At the ωB97X-D3(BJ) level, gaseous SnMe2I2⁺ (doublet, rearranged, cation of: diiododimethyltin) shows a Sn Hirshfeld charge of 0.57 e, a partial charge per I atom (Hirshfeld) of 0.17 e, a Hirshfeld spin on Sn of 0.01 and a Hirshfeld spin population on each I atom of 0.50.
At the ωB97X-D3(BJ) level, gaseous SnMe3(OSiH3) (name: trimethyl(siloxo)tin) shows a Sn Hirshfeld charge of 0.62 e, a charge per CH3 ligand (Hirshfeld) of -0.09 e and a Hirshfeld charge on the siloxo ligand of -0.34 e.
At the ωB97X-D3(BJ) level, gaseous Sn(SiH3)4⁺ (doublet, cation of: tetrakis(silyl)tin) shows a Sn Hirshfeld charge of 0.23 e, a least positive Hirshfeld charge on one silyl ligand of 0.15 e, a most positive Hirshfeld charge on one silyl ligand of 0.23 e, a Hirshfeld spin on Sn of 0.39, a lowest Hirshfeld spin population on one silyl ligand of 0.02 and a highest Hirshfeld spin population on one silyl ligand of 0.28.
At the ωB97X-D3(BJ) level, gaseous SnMe(NMe2)⁻ (doublet, anion of: (dimethylamido)(methyl)tin) shows a Sn Hirshfeld charge of -0.24 e, a Hirshfeld fragment charge of the CH3 ligand of -0.32 e, a Hirshfeld (stockholder) charge on the dimethylamido moiety of -0.45 e, a Hirshfeld spin on Sn of 0.83, a Hirshfeld spin population of the methyl group of 0.06 and a dimethylamido ligand spin population from Hirshfeld analysis of 0.10.
At the ωB97X-D3(BJ) level, gaseous SnHI2⁻ (singlet, anion of: hydridodiiodotin) shows a Sn Hirshfeld charge of -0.03 e, a H Hirshfeld charge of -0.17 e and a partial charge per I atom (Hirshfeld) of -0.40 e.
At the ωB97X-D3(BJ) level, gaseous SnH(OH)3 (name: hydridotrihydroxotin) shows a Sn Hirshfeld charge of 0.73 e, a Hirshfeld charge on the terminal H atom bonded to the central Sn of -0.04 e and a Hirshfeld charge per hydroxo ligand of -0.23 e.
According to ωB97X-D3(BJ), gaseous SnMeI2⁺ (singlet, cation of: diiodo(methyl)tin) has a Sn Hirshfeld charge of 0.64 e, a Hirshfeld fragment charge of the CH3 ligand of 0.10 e and a partial charge per I atom (Hirshfeld) of 0.13 e.
According to ωB97X-D3(BJ), gaseous SnCl2(AsH3)⁻ (doublet, in loosely held pieces, anion of: (arsine)dichlorotin) has a Sn Hirshfeld charge of -0.07 e, a partial charge per Cl atom (Hirshfeld) of -0.40 e, a Hirshfeld spin on Sn of 0.78 and a Hirshfeld spin population on each Cl atom of 0.05.
According to ωB97X-D3(BJ), gaseous SnBr⁺ (singlet, cation of: tin monobromide) has a Sn Hirshfeld charge of 0.96 e and a Br Hirshfeld charge of 0.04 e.
According to ωB97X-D3(BJ), gaseous Sn(dmamp)⁻ (triplet, rearranged, anion of: (1-dimethylamino-2-methyl-2-propoxo)tin) has a Sn Hirshfeld charge of -0.46 e and a Hirshfeld spin on Sn of 1.79.
According to ωB97X-D3(BJ), gaseous SnMe2(SiH3)⁺ (singlet, cation of: dimethyl(silyl)tin) has a Sn Hirshfeld charge of 0.72 e, a charge per CH3 ligand (Hirshfeld) of 0.03 e and a Hirshfeld charge of the silyl group of 0.21 e.
According to ωB97X-D3(BJ), gaseous SnFI2 (name: fluorodiiodotin) has a Sn Hirshfeld charge of 0.44 e, a F Hirshfeld charge of -0.30 e, a partial charge per I atom (Hirshfeld) of -0.07 e, a Hirshfeld spin on Sn of 0.51, a Hirshfeld spin on F of 0.06 and a Hirshfeld spin population on each I atom of 0.21.
According to ωB97X-D3(BJ), gaseous SnCl2(NMe2)2⁺ (doublet, cation of: dichlorobis(dimethylamido)tin) has a Sn Hirshfeld charge of 0.68 e, a partial charge per Cl atom (Hirshfeld) of -0.10 e, a lowest Hirshfeld group charge among the N(CH3)2 ligands of 0.04 e, a most positive Hirshfeld fragment charge of a dimethylamido (NMe2) ligand of 0.48 e, a Hirshfeld spin on Sn of 0.03 and a Hirshfeld spin population on each Cl atom of 0.01.
According to ωB97X-D3(BJ), gaseous SnClBr2⁺ (singlet, cation of: dibromochlorotin) has a Sn Hirshfeld charge of 0.77 e, a Cl Hirshfeld charge of 0.01 e and a partial charge per Br atom (Hirshfeld) of 0.11 e.
At the ωB97X-D3(BJ) level, gaseous SnH2(OH)⁺ (singlet, cation of: dihydrido(hydroxo)tin) shows a Sn Hirshfeld charge of 1.02 e, a partial charge (Hirshfeld) per terminal H on the central Sn of 0.04 e and a q$_{Hirshfeld}$(OH) of -0.08 e.
According to ωB97X-D3(BJ), gaseous SnMe3(NH2)⁺ (doublet, cation of: amidotrimethyltin) has a Sn Hirshfeld charge of 0.67 e, a charge per CH3 ligand (Hirshfeld) of 0.00 e, a Hirshfeld charge of the amido ligand of 0.35 e, a Hirshfeld spin on Sn of 0.02, a Hirshfeld fragment spin population per methyl ligand of 0.02 and a Hirshfeld-integrated spin density on the amide (NH2) ligand of 0.94.
According to ωB97X-D3(BJ), gaseous SnBrI2 (name: bromodiiodotin) has a Sn Hirshfeld charge of 0.33 e, a Br Hirshfeld charge of -0.16 e, a partial charge per I atom (Hirshfeld) of -0.09 e, a Hirshfeld spin on Sn of 0.49, a Hirshfeld spin on Br of 0.13 and a Hirshfeld spin population on each I atom of 0.19.
According to ωB97X-D3(BJ), gaseous SnF2Cl2⁻ (doublet, anion of: dichlorodifluorotin) has a Sn Hirshfeld charge of 0.43 e, a partial charge per F atom (Hirshfeld) of -0.35 e, a partial charge per Cl atom (Hirshfeld) of -0.36 e, a Hirshfeld spin on Sn of 0.47, a Hirshfeld spin population on each F atom of 0.04 and a Hirshfeld spin population on each Cl atom of 0.22.
According to ωB97X-D3(BJ), gaseous SnHBr⁻ (doublet, anion of: bromohydridotin) has a Sn Hirshfeld charge of -0.35 e, a H Hirshfeld charge of -0.19 e, a Br Hirshfeld charge of -0.46 e, a Hirshfeld spin on Sn of 0.92, a Hirshfeld spin on H of 0.03 and a Hirshfeld spin on Br of 0.06.
According to ωB97X-D3(BJ), gaseous SnH3(NEt2) (name: (diethylamido)trihydridotin) has a Sn Hirshfeld charge of 0.42 e, an algebraically smallest Hirshfeld (stockholder) charge on one hydrogen atom bound solely to the central tin of -0.10 e, a max q$_{Hirshfeld}$(terminal H on central Sn) of -0.09 e and a net Hirshfeld charge on the diethylamide ligand of -0.14 e.
According to ωB97X-D3(BJ), gaseous SnMe2(OMe)2⁺ (doublet, cation of: dimethoxodimethyltin) has a Sn Hirshfeld charge of 0.75 e, a charge per CH3 ligand (Hirshfeld) of 0.05 e, a lowest Hirshfeld group charge among the methoxy ligands of -0.16 e, a maximum Hirshfeld charge among the OMe ligands of 0.32 e, a Hirshfeld spin on Sn of 0.01 and a Hirshfeld fragment spin population per methyl ligand of 0.01.
According to ωB97X-D3(BJ), gaseous Sn(NH2)3 (name: triamidotin) has a Sn Hirshfeld charge of 0.47 e, a q$_{Hirshfeld}$ per amido ligand of -0.16 e, a Hirshfeld spin on Sn of 0.55 and an integrated Hirshfeld spin density on each amido ligand of 0.15.
At the ωB97X-D3(BJ) level, gaseous SnCl2(NHMe2)⁺ (doublet, cation of: dichloro(dimethylamine)tin) shows a Sn Hirshfeld charge of 0.65 e, a partial charge per Cl atom (Hirshfeld) of -0.08 e, a Hirshfeld charge on the dimethylamine ligand of 0.51 e, a Hirshfeld spin on Sn of 0.59, a Hirshfeld spin population on each Cl atom of 0.15 and a Hirshfeld spin population on the dimethylamine ligand of 0.1.
At the ωB97X-D3(BJ) level, gaseous Sn(OMe)2⁻ (doublet, anion of: dimethoxotin) shows a Sn Hirshfeld charge of -0.10 e, a Hirshfeld q(OMe) per ligand of -0.45 e, a Hirshfeld spin on Sn of 0.87 and a Hirshfeld spin population of each OMe group of 0.07.